compound	space group	system	method	reciprocal of the direction-averaged inverse hole effective mass [m₀]	strain energy [meV/atom]	average in-plane stress (tensile positive) [GPa]
ordered W0.75Mo0.25S2	Imm2	(010) biaxial strain, ε = +1%	PBE+D3(BJ)	0.625	2.975	2.869